r2SCAN+rVV10//rev-vdW-DF2 predicts that the CH3C(C)CH3* + O* → CH3C(C)CH2* + OH* step on the (0001) surface of Ru (remark: the same calculation in rev-vdW-DF2 missed its lab check) has a reaction barrier referenced to the separately adsorbed reactants of 1.45 eV.
optB88-vdW//rev-vdW-DF2 gives H transfer from adsorbed CH3OH to adsorbed acac, giving Hacac* + CH3O*, on Mo(111) (Hacac: acetylacetone (enol), acac: acetylacetonate) (remark: the same calculation in rev-vdW-DF2 missed its lab check; the saddle has no imaginary mode on a rigid slab) a reaction barrier referenced to the separately adsorbed reactants of 0.05 eV.